{"formula": "monazite-type yttrium(III) phosphate", "xc": "DFT-r2SCAN", "vibrational frequency with the highest IR intensity [cm⁻¹]": 1030, "integrated intensity of the strongest infrared absorption band [km/mol]": 844, "total infrared absorption intensity [km/mol]": 4583, "max. polar LO freq. [cm⁻¹]": 1188}